According to HSE06+D3, Cu2TeBr6 (space group R-3) (+1.2% uniaxial strain along [1-100]) has an average nearest-neighbor distance ⟨dNN⟩ of 2.416 angstrom, a minimum distance from Te to its nearest neighbors of 2.723 angstrom and a distance from Te to its farthest first-shell neighbor of 2.729 angstrom.
According to r²SCAN, tetragonal SrCdSi (space group I4̄m2) (lattice fixed to that of SrAgSi) has an average nearest-neighbor distance ⟨dNN⟩ of 2.756 angstrom and a mean Cd-site bond distance (CN = 3) of 2.614 angstrom.
According to r²SCAN, trigonal Cs₂InScS₄ (space group P3̄m1) (lattice fixed to that of Rb₂InScS₄) has an average nearest-neighbor distance ⟨dNN⟩ of 2.794 angstrom and a mean Cs-site bond distance (CN = 6) of 3.316 angstrom.
According to r²SCAN, rhombohedral Ga₄Al₃P₇ (space group R3m) (lattice fixed to that of Ga₄Al₃As₇) has an average nearest-neighbor distance ⟨dNN⟩ of 2.454 angstrom and a mean P-site bond distance (CN = 4) of 2.456 angstrom.